Calculated properties

## tetragonal ZrPbO<sub>3</sub> (space group I4/m)
r²SCAN results
density: 6.64 g/cm³
energy above competing phases: 91 meV/atom
cohesive energy: 6.06 eV/atom
measured: ZrPbO3 (Pbam): density = 8.3 g/cm³

## triclinic PrTi6Sb7O24 (space group P1)
r²SCAN results
density: 5.50 g/cm³
energy above competing phases: 54 meV/atom

## orthorhombic OsCo (space group Pmma)
r²SCAN results
density: 16.86 g/cm³
energy above competing phases: 190 meV/atom
cohesive energy: 6.23 eV/atom
states at Fermi level: 0.76 per eV per atom

## orthorhombic Ag<sub>4</sub>CeCa (space group Imm2)
r²SCAN results
density: 7.20 g/cm³
energy above competing phases: 2 meV/atom
cohesive energy: 3.17 eV/atom
states at Fermi level: 0.65 per eV per atom

## cubic RhCaNaH<sub>6</sub> (space group F-43m)
r²SCAN results
density: 3.11 g/cm³
energy above competing phases: -54 meV/atom
cohesive energy: 3.09 eV/atom

## triclinic LaBN<sub>2</sub> (space group P-1)
r²SCAN results
density: 5.78 g/cm³
energy above competing phases: -12 meV/atom
cohesive energy: 6.49 eV/atom

## tetragonal Al<sub>2</sub>CuNb (space group P4/mmm)
r²SCAN results
density: 5.92 g/cm³
energy above competing phases: 39 meV/atom
cohesive energy: 4.77 eV/atom
states at Fermi level: 0.25 per eV per atom

## trigonal Al<sub>35</sub>FeAs<sub>36</sub> (space group P-3m1), no spin
r²SCAN results
density: 4.75 g/cm³
cohesive energy: 3.53 eV/atom
states at Fermi level: 0.173 per eV per atom

## orthorhombic Ir<sub>5</sub>Nb<sub>3</sub> (space group Cmmm)
r²SCAN results
density: 16.68 g/cm³
energy above competing phases: 58 meV/atom
cohesive energy: 7.44 eV/atom
states at Fermi level: 0.62 per eV per atom

## Ta3Zn2N (space group P4132)
r²SCAN results
density: 13.61 g/cm³
energy above competing phases: 14 meV/atom
cohesive energy: 5.88 eV/atom
states at Fermi level: 0.16 per eV per atom

## tetragonal Nb<sub>3</sub>S<sub>2</sub> (space group I4/mmm)
r²SCAN+D4 results
density: 6.49 g/cm³
energy above competing phases: 70 meV/atom
states at Fermi level: 0.37 per eV per atom

## trigonal CdS<sub>2</sub>O<sub>6</sub>F<sub>2</sub> (space group P-3)
r²SCAN+rVV10 results
density: 3.29 g/cm³
energy above competing phases: -35 meV/atom
cohesive energy: 4.05 eV/atom

## tetragonal Ga<sub>2</sub>MgSiN<sub>4</sub> (space group I-42m)
optB86b-vdW results
density: 4.62 g/cm³
energy above competing phases: 25 meV/atom

## hexagonal Co<sub>7</sub>Fe (space group P-6m2)
r²SCAN results
density: 8.99 g/cm³
energy above competing phases: 103 meV/atom
cohesive energy: 4.67 eV/atom
states at Fermi level: 0.90 per eV per atom

## UCo2 (space group Fd-3m)
GGA-PBEsol results
density: 14.94 g/cm³
energy above competing phases: 11 meV/atom
states at Fermi level: 1.29 per eV per atom
measured: density = 13.83 g/cm³ (C15)

## monoclinic GaCdF<sub>5</sub> (space group C2/c), no spin
r²SCAN results
density: 4.82 g/cm³
cohesive energy: 3.90 eV/atom